{"formula": "wurtzite ZnO", "sg": "P63mc", "case": "Ba on Zn's site, neutral, 1e20 defects/cm³, averaged over directions", "xc": "r2SCAN + T-matrix and Boltzmann transport", "remark": "this method missed its lab check; may not be converged in the phonon mesh", "κL reduction at 300 K [%]": 47, "defect-induced thermal resistivity at 300 K [m K/kW]": 18}
{"formula": "4H-SiC", "case": "Ru-for-Si substitution (Ru(Si)), 4H polytype, Si(h) site, q = +1, 1 unpaired electron, no phonon-carrier scattering, defect concentration 1×10²⁰ cm⁻³, directionally averaged", "xc": "PBEsol (partly with r2SCAN force constants) + T-matrix and Boltzmann transport", "remark": "the same calculation in r2SCAN missed its lab check on dopants that give free carriers; the defect's scattering is probably a little low; leaves out scattering by the defect's spin or reorientation; rough, as its electronic state depends on the k-points; the force constants are rough; sensitive to a small gap between the defect's levels", "κL reduction at 300 K [%]": 64, "defect-induced thermal resistivity at 300 K [m K/kW]": 4.1}
{"formula": "MgO", "case": "Pb-for-Mg substitution (Pb(Mg)), N_defect = 1e20 cm^-3, charge state +2, free-carrier scattering omitted", "xc": "r2SCAN + T-matrix and Boltzmann transport", "remark": "this method missed its lab check on dopants that give free carriers; the defect's scattering is probably a little low", "κL reduction at 300 K [%]": 36, "defect-induced thermal resistivity at 300 K [m K/kW]": 11}
{"formula": "rutile SnO2", "sg": "P42/mnm", "case": "C on O's site, charge -1, 1 unpaired electron, no free-carrier scattering, 1e20 defects/cm³, averaged over directions", "xc": "PBEsol (partly with r2SCAN force constants) + T-matrix and Boltzmann transport", "remark": "the same calculation in r2SCAN missed its lab check on dopants that give free carriers; the defect's scattering is probably a little low; leaves out scattering by the defect's spin or reorientation", "κL reduction at 300 K [%]": 10, "defect-induced thermal resistivity at 300 K [m K/kW]": 2.9}
{"formula": "GaN", "case": "Al interstitial (Al(i)), +1 charge state, 1 × 10²⁰ defects per cm³, excluding scattering by free carriers, isotropic average", "xc": "PBEsol (partly with r2SCAN force constants) + T-matrix and Boltzmann transport", "remark": "the same calculation in r2SCAN missed its lab check on dopants that give free carriers; the defect's scattering is probably a little low; rough, as an atom is too loosely held to be harmonic", "κL reduction at 300 K [%]": 63, "defect-induced thermal resistivity at 300 K [m K/kW]": 7.7}
{"formula": "α-Ga2O3", "sg": "R-3c", "case": "W on Ga's site, charge +3, no free-carrier scattering, 1e20 defects/cm³, averaged over directions", "xc": "HSE06 (partly with r2SCAN force constants) + T-matrix and Boltzmann transport", "remark": "the same calculation in r2SCAN missed its lab check on dopants that give free carriers; the defect's scattering is probably a little low", "κL reduction at 300 K [%]": 23, "defect-induced thermal resistivity at 300 K [m K/kW]": 21}